Computed values

At the r2SCAN meta-GGA level, cubic SrTiO3 (Pm-3m) containing 1.0×10²¹ cm⁻³ substitutional Ce on Ti sites (6.25% site fraction) (periodically doped with neutral impurities, r2SCAN cell parameters from before doping, excluding SOC) (remark: not checked against measurements; forms that distort the whole host were lower) shows a doping-induced shift of the lowest level of the split conduction band edge of 0.057 eV, a spectral weight carried by the lowest level arising from the conduction-band-edge splitting of 77 %, a ΔE of the second-lowest split CBM level (doped minus undoped) of 0.361 eV and a spectral weight of the second-lowest level of the split conduction band edge of 19 %.

According to r2SCAN on r2SCAN+rVV10 geometries, Re-doped 2H-WSe2 (P63/mmc) with 2% of W sites substituted (3.2×10²⁰ cm⁻³) (bulk vdW solid, neutral dopant array, undoped-host lattice parameters from r2SCAN+rVV10, site point group mm2, SOC off) (remark: not checked against measurements; another form is close in energy, and other methods may prefer it) has a majority-spin energy shift due to doping of the lowest-lying state of the split conduction band bottom of -0.365 eV, a percentage spectral weight in the lowest-lying majority-spin level of the split conduction band bottom of 13 %, a change in energy on doping of the second-lowest component of the split majority-spin conduction band edge of 0.011 eV, a percentage spectral weight of the second-lowest split CBM level, majority-spin channel of 64 %, a majority-spin shift of the third-lowest conduction-band-edge sublevel upon doping of 0.072 eV and a percentage spectral weight of the third-lowest split CBM level, majority-spin channel of 17 %.

At the r2SCAN meta-GGA level, SiGe (F-43m) with V on 1.56% of the Ge sites (3.7×10²⁰ cm⁻³) (ordered alloy, periodic array of neutral dopants, at the undoped r2SCAN lattice, no spin-orbit coupling) (remark: not checked against measurements) shows a majority-spin energy shift due to doping of the lowest-lying state of the split conduction band bottom of 0.036 eV, a percentage spectral weight in the lowest-lying majority-spin level of the split conduction band bottom of 81 %, a change in energy on doping of the second-lowest component of the split majority-spin conduction band edge of 0.175 eV and a percentage spectral weight of the second-lowest split CBM level, majority-spin channel of 9 %.